PET-OMAD-S (machine-learned potential) run on CoIr2Mo (Cmcm), (001) in-plane biaxial strain of +0.75% finished: volume = 13 Å³ per atom